First-principles data

Formula & Case & Functional & Remark & Result \\
\hline
unpassivated, adsorbate-free p(2x2) Ge(100) with asymmetric surface dimers & GeH4 adsorbed, in-plane cell area 1.28 nm², pressure of the gas 10 Pa & transition-state theory on HSE06-D3(BJ)//r²SCAN+rVV10 & not checked against measurements & log10 of the equilibrium fractional coverage of the molecular (non-dissociated) precursor state at 250 °C, ignoring its reactions -6.1 \\
the reactant complex of the gas-phase abstraction Si(CH3)3(N(CH3)2) + OH → Si(CH2)(CH3)2(N(CH3)2) + H2O & doublet & r²SCAN-D4//ωB97X-D3(BJ) & not checked against measurements & ΔH_298 with respect to the isolated reactants -57.3 kJ/mol \\
H-covered Si(110) & reaction GaCH3(g) + H* → GaH(CH3)* (insertion in a surface bond) at a surface Si atom, 1.25 nm² cell & transition-state theory on rev-vdW-DF2//r²SCAN+rVV10 & not checked against measurements & log_10 k(800 °C) for barrier crossing by the adsorbed reactant (k in s⁻¹) 9.3 \\
β-carborundum & Fe on the Si site, global-minimum configuration found for each charge state & DD-r²SCAN & the spin is unsure; not checked against measurements & charge-state +1 relaxation volume, Fermi level pinned to the valence band edge 0.3 Å³; relaxation volume (charge state +1, electron reservoir at the CBM) 0.0 Å³; biaxial strain coefficient of the defect formation energy ((001) plane, tensile positive), lowest value over all orientations, charge state +1, Fermi energy at the valence-band edge -17 meV/%; upper bound over defect orientations of the formation energy change per unit tensile biaxial strain in the (001) plane, charge +1, Fermi level at VBM 15 meV/%; minimum ∂E$_{form}$/∂ε over orientations, uniaxial tension along [110] with lateral relaxation, charge state +1, Fermi level at E$_v$ -9 meV/%; formation energy change per unit tensile strain under [110] uniaxial stress, highest value over orientations, q = +1, E$_F$ at the valence band maximum 8 meV/% \\